Within DFT-r2SCAN, C_Si near the interface of SiO2 with the polar (0001) and (000-1) faces of 4H-SiC (5.2 Å into the amorphous SiO2 from interface 2, the C face, (000-1), of 4H-SiC against SiO2, at a site bonded to 4 O) (remark: one site in one model; shallow levels aren't counted) is found to have a stable charge state q for all Fermi levels in the 4H-SiC gap of 0.00 e.